DFT results

formula & system & theory & remark & cross section at the 1st of 3 maxima in the O K-edge NEXAFS spectrum [Mb] & σ_abs at O K-edge peak 2 of 3 [Mb] & σ_peak (O K-edge XAS, peak 3 of 3) [Mb] \\
\hline
amorphous InGaZnO₄ cooled from the melt at 270 K/ps & O atom (neighbours In at 2.06 Å (which has 5 O), In at 2.06 Å (5 O), In at 2.10 Å (5 O); 3.3 Å from the defect) at an O vacancy (charge 0; the missing O was bonded to 2 In and 1 Ga; nearest metals Ga at 1.6 Å, In at 1.7 Å, In at 2.5 Å, In at 3.5 Å and In at 3.5 Å), 1 eV broadening, energy scale calibrated to ZnO's measured peak & r2SCAN with a full core hole & not checked against measurements; a learned potential made the glass & 0.85 & 0.71 & 0.45 \\